formula	system	method	remark	result
α-cristobalite SiO<sub>2</sub>(101) with a surface NH<sub>2</sub> density of 4.9 nm⁻²	etch step (*O)3SiF + HCl(g) → (*O)2SiClF + *OH (HCl breaking the Si-O back bond), 1.63 nm² cell	transition-state theory on RPBE//r²SCAN+rVV10	r2SCAN+rVV10 missed its lab check on barriers; a proton is already shared or passed in the adsorbed state; the surface is metastable, as it has a lower form	log10(k/s⁻¹) for barrier crossing from the adsorbed state at 25 °C -17.8; log10(k/s⁻¹) for barrier crossing from the adsorbed state at 250 °C -4.7
uncovered (0001) face of alpha-phase Al<sub>2</sub>O<sub>3</sub>	reaction WF5* → WF4* + F* (further dissociation; following WF6 → WF5* + F*; the grafted W is bonded to three O of the surface), 1.37 nm² cell	transition-state theory on r²SCAN+rVV10	not checked against measurements; a lower path may exist; the starting surface has a lower form	log10[k(100 °C)/s⁻¹] 11.7; log10[k(200 °C)/s⁻¹] 12.0; log10[k(300 °C)/s⁻¹] 12.1; log10[k(400 °C)/s⁻¹] 12.2
H-covered InN(0001) surface with (2×2) periodicity and N adatoms	reaction B(C2H5)3(g) + H* → B(C2H5)2* + C2H6(g) (exchange with a surface group; the molecule's C atom bonds to the surface group's H atom, and the rest of the molecule stays on the surface) at a surface N adatom, 1.30 nm² cell	transition-state theory on rev-vdW-DF2//r²SCAN+rVV10	not checked against measurements	log10(k/s⁻¹) from the adsorbed state at 400 °C 0.6; log10(k/s⁻¹) from the adsorbed state at 550 °C 2.9; log10(k/s⁻¹) from the adsorbed state at 700 °C 4.5
β-Si<sub>3</sub>N<sub>4</sub>(0001) (NH<sub>2</sub>: 6.0/nm², NH: 6.0/nm²)	reaction N-Ta(NH2)(NMe2)3* + NH3 → N-Ta(NH2)2(NMe2)2* + HNMe2 (co-reactant's ligand exchange; following N-H* + Ta(NMe2)5 → N-Ta(NMe2)4* + HNMe2 and then N-Ta(NMe2)4* + NH3 → N-Ta(NH2)(NMe2)3* + HNMe2; the grafted Ta is bonded to one NH of the surface), 1.50 nm² cell	transition-state theory on r²SCAN+rVV10	this method missed its lab check on barriers	log10(k/s⁻¹) from the adsorbed state at 300 °C 6.8; log10(k/s⁻¹) from the adsorbed state at 400 °C 7.7
H-saturated Si(100)-2×1 (two H per dimer, one on each Si)	reaction Si-H* + ZrI4 → Si-ZrI3* + HI (ligand exchange on a hydrogen-ended surface), 1.18 nm² cell	transition-state theory on HSE06-D3(BJ)//r²SCAN+rVV10	not checked against measurements	log10(k/s⁻¹) from the adsorbed state at 300 °C 0.1; log10(k/s⁻¹) from the adsorbed state at 400 °C 2.0
hydroxylated bixbyite In2O3(111), with 3.4 bridging OH per nm²	reaction O-H* + InMe2Cl → O-InMeCl* + CH4 (first ligand exchange), 1.78 nm² cell	transition-state theory on r²SCAN+rVV10	this method missed its lab check on barriers; a higher saddle may lie on the way	log10(k/s⁻¹) from the adsorbed state at 100 °C -3.3; log10(k/s⁻¹) from the adsorbed state at 200 °C 0.4; log10(k/s⁻¹) from the adsorbed state at 300 °C 2.9; log10(k/s⁻¹) from the adsorbed state at 400 °C 4.6
Ge(110) with a single hydrogen atom chemisorbed on each first-layer germanium atom	etch step (*Ge)(*GeH)Ge(OH)2 + H2O(g) + H2O(g) → (*GeH)Ge(OH)3 + *GeH + H2O(g) (H2O breaking the Ge-Ge back bond, with a second H2O as the proton's relay; once the site has reacted with 1 H2O), 1.36 nm² cell	transition-state theory on RPBE//r²SCAN+rVV10	r2SCAN+rVV10 missed its lab check on barriers	log10(k/s⁻¹) for barrier crossing from the adsorbed state at 25 °C 2.0; log10(k/s⁻¹) for barrier crossing from the adsorbed state at 250 °C 6.6
otherwise adsorbate-free Si(001)(2×1) whose topmost atomic layer is Ge	reaction CH2* → CH* + H* (decomposition of an adsorbed fragment; the group's H moves to a surface Ge atom that is two bonds from its site) bridging the two atoms of one dimer (Ge and Ge), 2.36 nm² cell	transition-state theory on r²SCAN+rVV10	this method missed its lab check on barriers	lg(k/s⁻¹) for passage through the transition state at 400 °C -5.3; lg(k/s⁻¹) for passage through the transition state at 600 °C -1.0; lg(k/s⁻¹) for passage through the transition state at 800 °C 1.7; lg(k/s⁻¹) for passage through the transition state at 1000 °C 3.6
bare TiN(100) surface	reaction AlMe2(OiPr) → AlMe(OiPr)* + Me* (dissociative adsorption), 1.16 nm² cell	transition-state theory on rev-vdW-DF2//r²SCAN+rVV10	r2SCAN+rVV10 missed its lab check on barriers; its electronic state is in doubt	log10(k/s⁻¹) from the adsorbed state at 100 °C -12.0; log10(k/s⁻¹) from the adsorbed state at 200 °C -6.6; log10(k/s⁻¹) from the adsorbed state at 300 °C -3.1; log10(k/s⁻¹) from the adsorbed state at 400 °C -0.6
hydroxylated rutile SnO<sub>2</sub>(110) with terminal OH at 4.7 nm⁻² and bridging OH at 4.7 nm⁻²	reaction O-H* + SnMe4 → O-SnMe3* + CH4 (first ligand exchange), 1.29 nm² cell	transition-state theory on r²SCAN+rVV10	this method missed its lab check on barriers; sensitive to the slab's thickness	log10(k/s⁻¹) from the adsorbed state at 100 °C -1.8; log10(k/s⁻¹) from the adsorbed state at 200 °C 1.2; log10(k/s⁻¹) from the adsorbed state at 300 °C 3.1; log10(k/s⁻¹) from the adsorbed state at 400 °C 4.5
AlN(0001) covered with H	reaction H* + H* → H2(g) (recombinative desorption) at two neighbouring top atoms (Al-H and Al-H), H on three top atoms in four, 1.00 nm² cell	transition-state theory on RPBE//r²SCAN+rVV10	r2SCAN+rVV10 missed its lab check on barriers; a higher saddle may lie on the way; the products lie above the transition state	lg(k/s⁻¹) for passage through the transition state at 1100 °C 5.7; lg(k/s⁻¹) for passage through the transition state at 1350 °C 6.9; lg(k/s⁻¹) for passage through the transition state at 1600 °C 7.8